First-principles data

Task: estimate the hybrid DFT (HSE06) result for Cl on O's site in amorphous In-Ga-Zn oxide (In:Ga:Zn = 1:2:1) (at an O site originally bonded to Ga at 1.84 Å, Ga at 1.87 Å, Zn at 2.33 Å) (remark: a learned potential made the glass; not checked against measurements; one site in one model).
Answer: reaction energy for filling the oxygen vacancy with ½Cl₂ (charge state 0 → +1, Fermi level at the CBM, negative if favorable) -2.21 eV and reaction energy for filling the oxygen vacancy with ½Cl₂ (charge state +2 → +1, Fermi level at the CBM, negative if favorable) -2.34 eV

Task: estimate the HSE06 on r2SCAN+rVV10 geometries result for 2L H-MoTe₂ (parallel, AbA BcB) (ε_biaxial = -2%, registry given bottom first, anions in caps) (remark: not checked against measurements).
Answer: valence band edge E_v(K) relative to the vacuum above the top surface -5.127 eV, VBM weight on layer 1 from the bottom 1 %, VBM weight on layer 2 from the bottom 99 %, conduction band minimum at 0.58 of the way along Γ–K relative to the top vacuum level -3.708 eV, share of the CBM partial charge density in layer 1 from the bottom 58 % and share of the CBM partial charge density in layer 2 from the bottom 42 %